Simulation summary

r²SCAN+rVV10 run on cubic Sr2HfSiO6 [No. 225] finished: calculated band gap = 4.92 eV
r2SCAN run on orthorhombic ZrSnO4 [No. 65] finished: net moment = 0.00 μB/atom